Calculated properties

HSE12s run on Fe4Ge2Hf(100) slab [P42/mnm], 6.9 Å film finished: calculated bandgap energy = 0.0 eV